Simulation summary

Crystal	Symmetry	Method	Result
monoclinic Li<sub>4</sub>TiTcO<sub>6</sub>	C2, no. 5	r²SCAN	hole mass (along a) 8.5 m_e; hole mass (along b) 11 m_e
orthorhombic RbCuPu<sub>2</sub>Se<sub>4</sub>	Cmcm, no. 63	r2SCAN+rVV10	hole mass (along c) 1.1 m_e; hole mass (along a) 1.5 m_e
Na2CoV2O4F6·2H2O	P21/c	r2SCAN+U	hole mass (along b) 3.0 m_e; hole mass (along a) 40 m_e
monoclinic C<sub>18</sub>H<sub>14</sub>O	P2<sub>1</sub>, no. 4	r2SCAN+rVV10	hole mass (along b) 0.72 m_e; hole mass (along a) 1.3 m_e
PtSi64	R-3m	r²SCAN	hole mass (in the ab plane) 0.26 m_e; hole mass (along c) 1.1 m_e
trigonal Fr<sub>3</sub>NaMn<sub>2</sub>Cl<sub>8</sub>	P-3m1, no. 164	r2SCAN+U+rVV10	hole mass (in the ab plane) 3.5 m_e
monoclinic Rb<sub>4</sub>CuAuP<sub>2</sub>	C2/m, no. 12	r2SCAN+rVV10	hole mass (at 9° from a) 2.3 m_e; hole mass (along b) 2.4 m_e; hole mass (at 9° from the normal to the ab plane) 2.9 m_e
triclinic C<sub>26</sub>H<sub>34</sub>O<sub>8</sub>	P1, no. 1	r2SCAN+rVV10	hole mass (at 11° from the normal to the bc plane) 16 m_e; hole mass (at 9° from b) 30 m_e
triclinic C<sub>14</sub>H<sub>14</sub>O<sub>2</sub>Se	P-1, no. 2	r2SCAN+rVV10	hole mass (at 11° from the normal to the ab plane) 14 m_e; hole mass (at 5° from the normal to the ac plane) 32 m_e; hole mass (at 11° from a) 43 m_e
tetragonal Na<sub>2</sub>HgSnSe<sub>4</sub>	I-4, no. 82	r2SCAN+rVV10	hole mass (in the ab plane) 1.3 m_e; hole mass (along c) 0.46 m_e
rhombohedral RbNaTlBi	R3m, no. 160	r2SCAN+rVV10	hole mass (in the ab plane) 0.41 m_e; hole mass (along c) 1.4 m_e
hexagonal NaCaLuH<sub>6</sub>	P-6, no. 174	r²SCAN	hole mass (in the ab plane) 1.8 m_e; hole mass (along c) 1.7 m_e
trigonal KLiPdF<sub>6</sub>	P312, no. 149	r²SCAN	hole mass (in the ab plane) 17 m_e; hole mass (along c) 30 m_e
monoclinic Zn<sub>3</sub>(PO<sub>4</sub>)<sub>2</sub>·8H<sub>2</sub>O	C2/m, no. 12	r2SCAN+rVV10	hole mass (at 3° from c) 3.9 m_e; hole mass (along b) 23 m_e; hole mass (at 3° from the normal to the bc plane) 38 m_e
monoclinic NaDyNiWO<sub>6</sub>	P2<sub>1</sub>, no. 4	r2SCAN+U	hole mass (at 4° from the normal to the ab plane) 3.2 m_e; hole mass (along b) 8.9 m_e; hole mass (at 4° from a) 13 m_e
rhombohedral AlRhF<sub>6</sub>	R-3, no. 148	r²SCAN	hole mass (in the ab plane) 12 m_e; hole mass (along c) 7.0 m_e
tetragonal NaLiCoBr<sub>4</sub>	I-4, no. 82	r2SCAN+U+rVV10	hole mass (in the ab plane) 3.2 m_e; hole mass (along c) 1.2 m_e
triclinic Gd<sub>3</sub>Lu<sub>5</sub>O<sub>12</sub>	P1, no. 1	r²SCAN	hole mass (at 8° from a) 3.6 m_e; hole mass (at 8° from [01−1]) 5.8 m_e; hole mass (at 22° from [111]) 6.3 m_e
Sr3(AsO4)2	R-3m	r²SCAN	hole mass (in the ab plane) 5.3 m_e; hole mass (along c) 2.1 m_e
triclinic C<sub>9</sub>H<sub>10</sub>ClN<sub>3</sub>O	P-1, no. 2	r2SCAN+rVV10	hole mass (at 4° from a) 3.1 m_e; hole mass (at 14° from the normal to the ac plane) 15 m_e; hole mass (at 18° from the normal to the ab plane) 31 m_e
CsGa(SeO4)2	C2/m	r²SCAN	hole mass (along b) 1.6 m_e; hole mass (at 7° from a) 9.1 m_e
RbCaVF6	Imma	r2SCAN+U	hole mass (along a) 3.0 m_e; hole mass (along c) 21 m_e; hole mass (along b) 34 m_e
triclinic C<sub>8</sub>H<sub>8</sub>ClN<sub>3</sub>S	P-1, no. 2	r2SCAN+rVV10	hole mass (at 26° from a) 5.0 m_e; hole mass (at 9° from [1−10]) 7.1 m_e; hole mass (at 3° from c) 24 m_e
Sc2TiO5	Cmcm	r²SCAN	hole mass (along c) 0.93 m_e; hole mass (along b) 2.2 m_e; hole mass (along a) 2.9 m_e
CaCuF4	Pnc2	r²SCAN	hole mass (along c) 2.3 m_e; hole mass (along b) 4.2 m_e
monoclinic AgPuS<sub>2</sub>	P2<sub>1</sub>/m, no. 11	r²SCAN	hole mass (at 11° from c) 4.5 m_e; hole mass (along b) 12 m_e; hole mass (at 11° from the normal to the bc plane) 47 m_e
monoclinic ZnMn<sub>2</sub>(PO<sub>4</sub>)<sub>2</sub>	C2/c, no. 15	r2SCAN+U	hole mass (along c) 3.2 m_e; hole mass (normal to the bc plane) 28 m_e; hole mass (along b) 36 m_e
tetragonal MgIrNbO<sub>6</sub>	P4<sub>2</sub>nm, no. 102	r²SCAN	hole mass (in the ab plane) 4.6 m_e; hole mass (along c) 17 m_e
RbClO3	R3m	r²SCAN	hole mass (in the ab plane) 6.5 m_e; hole mass (along c) 2.2 m_e
PdAs2	C2/c	r²SCAN	hole mass (along b) 0.25 m_e; hole mass (at 16° from the normal to the ab plane) 0.34 m_e; hole mass (at 16° from a) 1.2 m_e
monoclinic Sr<sub>8</sub>Cr<sub>3</sub>N<sub>8</sub>	C2/m, no. 12	r²SCAN	hole mass (along b) 1.9 m_e; hole mass (at 4° from a) 3.1 m_e; hole mass (at 4° from the normal to the ab plane) 4.0 m_e
orthorhombic Rb<sub>2</sub>Na<sub>2</sub>ZrTe<sub>4</sub>	C222, no. 21	r2SCAN+rVV10	hole mass (along b) 0.66 m_e; hole mass (along a) 1.1 m_e; hole mass (along c) 1.4 m_e